DFT results

r²SCAN gives C₂Na₂O₆Sr in R3̄ a static relative permittivity of 7.
GGA-PBEsol gives Mg3GeN in Pm-3m an E_form of -0.5 eV/atom.
phonons alone in r2SCAN, at 300 K predicts that B₃BeP₃V₅ in P3m1 has an electron MFP at 300 K from r²SCAN of 7.8 nm.
HSE06+D3 gives KC₂N₃ (potassium dicyanamide) in P2₁/m a magnetic moment of 0.0 μB per atom.
a calculation of effective masses (r2SCAN on HSE06's structure, without spin-orbit coupling) predicts that scheelite-type PbWO4 in I41/a has a minimum eigenvalue of the hole effective-mass tensor of 1.37 mₑ, a largest principal effective mass of holes of 3.61 mₑ, an energy separation to the next band at the valence band maximum of 0.60 eV, a minimum interband spacing to the next-higher band over near-edge electron states of 0.36 eV and a minimum VB1–VB2 splitting over states near the VBM of 0.20 eV.
r2SCAN+rVV10 gives ClI₃OSr₃ in P1̄ an E_form of -2.4 eV/atom.
r²SCAN gives GaLiO₆Te₂ in P2₁/c a theoretical minimum direct energy gap of 3.63 eV.
r2SCAN with independent particles and HSE06's gap, at long wavelengths gives cubic CdO2 in Pa-3 a Δn(ω→0) in the IPA of 0.000 and an index of refraction n(λ → ∞) at the independent-particle level of 1.90.